r2SCAN run on alpha-aluminum oxide, (C_O + Hf_Al) complex, charge -1, C1 symmetry, local vibrational mode: the 2nd highest of 2 finished: kinetic energy distribution (KED) fraction for the C atom in the defect = 0.67, fraction of the mode's kinetic energy on one Al atom 1.87 Å from the defect C atom = 0.08, polar angle θ of the displacement relative to c (defect C) = 78 deg
ωB97M-V//r2SCAN+rVV10 run on α-cristobalite SiO2(101) with 4.9 F per nm², reaction Si* + F* + Htfac(g) → Si(tfac)* + HF(g) (tfac = trifluoroacetylacetonate) at a top Si atom (originally bonded to 3 O and 1 F), 1.63 nm² cell (remark: not checked against measurements) finished: reaction energy of the ligand uptake step = 0.52 eV
r2SCAN run on fluorine at the Σ13 (431)[-111] symmetric tilt boundary of body-centered cubic Mo, 1 solute atom per 1.01 nm² (remark: only its sign was checked against measurements) finished: Rice-Wang embrittlement energy per solute atom, signed negative for embrittlers and positive for cohesion enhancers, solute not redistributed after cleavage = -2.92 eV, W_sep(segregated) − W_sep(clean), as-cleaved solute position = -0.46 J m⁻²
r2SCAN run on O-vacancy defect near the interface of an amorphous Al2O3 film on amorphous InGaZnO4, at a depth of 2.5 Å in amorphous InGaZnO4 from interface 2, with 1 Ga, 2 In and 1 Zn nearest neighbors (remark: one site in one model; a metastable level in HSE06; the glass itself may hold the carrier; a nearby site is lower; a lower state of another sort isn't counted; not converged with the cell's size; the same calculation in HSE06 missed its lab check) finished: E_t − E_v (+1/0), a-InGaZnO4 = 0.54 eV
r2SCAN+rVV10 run on Si(110) surface with each topmost Si atom bonded to one H atom, etch step (*Si)(*SiH)2SiCl + HCl(g) → (*Si)(*SiH)SiCl2 + *SiH2 (HCl breaking the Si-Si chain bond), 1.25 nm² slab model finished: d(Si–Cl) of the new bond in the product = 2.10 Å, d(Si–H) of the new bond in the product = 1.51 Å
harmonic transition-state theory on r2SCAN+rVV10//rev-vdW-DF2 run on carbon-depositing step CH2C(C)C(C)CHCHC* → CH2C(C)CCHCHC* + C* on the (0001) face of ruthenium (remark: the same calculation in rev-vdW-DF2 missed its lab check on barriers) finished: decadic logarithm of the forward rate coefficient in s⁻¹ at 200 °C = -0.7, decadic logarithm of the forward rate coefficient in s⁻¹ at 300 °C = 1.7, decadic logarithm of the forward rate coefficient in s⁻¹ at 400 °C = 3.4, log10 of the reverse rate coefficient in s⁻¹ per surface site at 300 °C, for unit coverages of the reacting species = 2.6
r2SCAN+rVV10 run on GaN (0001) growth surface, 2×2, with N adatoms and H surface coverage, reaction Al(CH3)3(g) + H* → Al(CH3)2* + CH4(g) (exchange with a surface group; the molecule's C atom bonds to the surface group's H atom, and the rest of the molecule stays on the surface) at a surface N adatom, lateral cell area of 1.05 nm² finished: zero-point energy correction to the activation energy from the adsorbed state = -0.09 eV, ZPE contribution to the saddle-point energy relative to the separated reactants = -0.06 eV, zero-point energy correction to the adsorption energy before reaction = 0.03 eV, ΔE_ZPE of the overall reaction, from separated reactants to separated products = 0.02 eV
HSE06 run on 4H-silicon carbide, Rh_i defect, net magnetization 0 μB (q = +3), 1 μB (q = +2) (remark: such values missed their lab check) finished: PL FWHM (0 K, electron capture, initial charge +3) = 0.35 eV
scalar-relativistic LDA run on an isolated pair of neutral Fe and Y atoms, lowest electronic state found, relative to the separate atoms (remark: not checked against measurements) finished: interaction energy at a separation of 1.2 Å = 29.79 eV, interaction energy at a separation of 1.3 Å = 15.04 eV, interaction energy at a separation of 1.4 Å = 6.150 eV, interaction energy at a separation of 1.5 Å = 1.009 eV, interaction energy at a separation of 1.6 Å = -1.756 eV, interaction energy at a separation of 1.8 Å = -3.720 eV
HSE06 on r2SCAN geometries run on amorphous InGaZnO4 (a-InGaZnO4), In atom (neighbours O at 2.05, 2.07, 2.13, 2.29 and 2.45 Å; nearest metal Zn at 3.17 Å; 2.66 Å from the defect) at an O vacancy holding two H (charge +1; as two H on metals; the missing O was bonded to 1 Ga and 3 Zn; nearest metals Zn at 1.8 Å, Zn at 1.9 Å, Zn at 2.6 Å, Ga at 3.1 Å and In at 3.4 Å) (remark: a learned potential made the glass; the structure isn't a minimum in HSE06; this method's Ga and In couplings were 30 to 70% too small in two measured radicals; the isotropic part lacks core polarization; this form is never the stable one in HSE06) finished: ¹¹⁵In isotropic hyperfine coupling constant = -85.3 MHz, principal value of A(¹¹⁵In) with the smallest magnitude = -82.6 MHz, ¹¹⁵In HFCC (intermediate-magnitude principal component) = -86.0 MHz, ¹¹⁵In A-tensor principal value (largest by absolute value) = -87.3 MHz
LAK on r2SCAN geometries run on amorphous Ga2O3, O atom (bonded to 3 Ga; 2.71 Å from the defect) at interstitial H (charge -1; as H on metal; nearest metals Ga at 1.5 Å, Ga at 2.3 Å, Ga at 3.0 Å, Ga at 3.4 Å and Ga at 3.5 Å) (remark: such values missed their lab check; a learned potential made the glass; usually not the lowest form at this charge; includes a lasting rearrangement of the glass; the sign means little, as η is near 1) finished: ¹⁷O C_Q = -4.41 MHz
B3LYP-D4/C-PCM run on aqueous PH(O)(OCH2CH3)-OCH2CH3, before any attack on the bond shown by the dash finished: d(P–O) for the bond to the leaving group = 1.584 Å
r2SCAN run on monoclinic hafnia, C_i defect, charge state +4 (remark: such values missed their lab check, which had only other elements; the frozen core may make Hf's shifts 10 to 20% too large) finished: initial-state Hf 4f core-level binding energy shift relative to the pristine crystal for an atom 2.6 Å from the defect center = 0.87 eV, initial-state Hf 4f core-level binding-energy shift relative to the perfect crystal (single atom 2.7 Å from the defect center, lower value of the 2 inequivalent sites at that distance) = 0.77 eV, initial-state ΔE_B(Hf 4f) w.r.t. perfect crystal (one atom at r = 2.7 Å from defect center, higher-valued of 2 site types at this r) = 1.09 eV, initial-state Hf 4f core-level binding energy shift relative to the pristine crystal for an atom 2.8 Å from the defect center = 1.07 eV
optB88-vdW//rev-vdW-DF2 run on SiI4 adsorbed on the Si-terminated Mo3Si(110) surface (remark: the same calculation in rev-vdW-DF2 missed its lab check; some starts fell apart, so it may be short-lived) finished: adsorption energy ΔE_ads (exothermic negative) = -2.56 eV, energy of formation from HI(g), SiH4(g) and H2(g) = -5.30 eV
ωB97M(2)//PBE0-D3(BJ) run on gas-phase reaction Cu(nacnac)(NMe3) → Cu(nacnac) + NMe3, nacnac: N,N'-dimethyl-2,4-pentanediiminato (remark: this method missed its lab check) finished: enthalpy of bond dissociation at 298 K = 85.5 kJ mol⁻¹
transition-state theory on r2SCAN-D4//PBE0-D3(BJ) run on the gas-phase reaction SeHEt → SeH2 + C2H4 (remark: not checked against measurements) finished: common logarithm of the unimolecular rate coefficient in the high-pressure limit (s⁻¹), 200 °C = -12.7, common logarithm of the unimolecular rate coefficient in the high-pressure limit (s⁻¹), 300 °C = -8.2, common logarithm of the unimolecular rate coefficient in the high-pressure limit (s⁻¹), 400 °C = -5.0
r2SCAN molecular dynamics run on Si0.5Ge0.5(100)-(2×1), with one H on each dimer atom, then modified (added HCl: 0.8 per nm²), recoil ejection of SiH2 from the surface, kick along the outward normal to the group SiH2 as a whole, which has 2 Si-Si bonds to the surface and whose Si lies 1.84 Å below the highest atom, 1.22 nm² cell at 0 K, one trajectory after a recoil of 6.202 eV finished: attractive force drawing SiH2 back to the surface after 8.61 fs = 2.97 eV/Å, attractive force drawing SiH2 back to the surface after 18.56 fs = 3.61 eV/Å, attractive force drawing SiH2 back to the surface after 29.89 fs = 3.28 eV/Å, attractive force drawing SiH2 back to the surface after 48.21 fs = 1.46 eV/Å, attractive force drawing SiH2 back to the surface after 79.01 fs = 0.18 eV/Å, attractive force drawing SiH2 back to the surface after 114.21 fs = 0.1 eV/Å
HSE06 on r2SCAN+rVV10 geometries run on 5-layer stack of WS2 in AbA CaC AbA BcB CbC stacking, site letters run upward through the stack, cations lowercase and anions uppercase (remark: not checked against measurements) finished: theoretical band gap = 1.7 eV
ωB97M-V//ωB97X-D3(BJ) run on the gas-phase dissociative ionization e⁻ + SeH(OtBu) → Se(OtBu) + H⁺ + 2 e⁻ (remark: not checked against measurements) finished: E_th (thermochemical, 0 K) = 16.35 eV
r2SCAN+rVV10 run on a 6-atom Ta cluster on Cu(111), unreacted with the surface (remark: this method missed its lab check; a larger cell may hold a lower, longer shape) finished: energy of the heaped or upright form less the flat-lying form = -0.57 eV
PBEsol run on supported Rh_2 cluster on θ-TaN(0001) terminated by a complete NH layer at the next N positions, lowest in energy among the flat-lying isomers (remark: an idealized termination) finished: shortest Rh-Rh internuclear distance in the cluster = 2.34 Å, shortest adsorbate–N(surface) distance = 1.97 Å, Σq_Bader over the cluster atoms = 0.40 e, total Hirshfeld spin moment of the cluster = 0.0 Bohr magnetons, energy to detach the cluster from the support with its shape held frozen (positive if bound) = 2.29 eV
rev-vdW-DF2 run on CH3CH adsorbed on the N/Ti-terminated TiN(100) surface finished: minimum adsorbate–surface C–N distance = 1.46 Å, minimum adsorbate–surface C–Ti distance = 2.17 Å, longest C-H bond length in the adsorbate = 1.13 Å, carbon–carbon bond length in the adsorbate = 1.52 Å
r2SCAN run on germanium (Ge) [Fd-3m], (110) equi-biaxial tensile straining with free Poisson relaxation perpendicular to the plane finished: relative volume change at 0.8% biaxial strain = 1.3 %, relative volume change at 2% biaxial strain = 3.3 %, relative volume change at 4% biaxial strain = 6.7 %, relative volume change at 6% biaxial strain = 10.3 %, relative volume change at 8% biaxial strain = 14.0 %, relative volume change at 10% biaxial strain = 17.7 %
PBE0-D3(BJ)//ωB97X-D3(BJ) run on gas-phase electron-impact dissociative ionization TaHF + e⁻ → H⁺ + TaF + 2e⁻ (remark: not checked against measurements; a ground state's spin is unsure) finished: E_th (thermochemical, 0 K) = 16.55 eV